Calculated properties

compound, space group, method, DOS within ~0.2 eV of E_F [states/eV per atom]
hexagonal Ti2GeN, #194, MS-PBEl, 0.475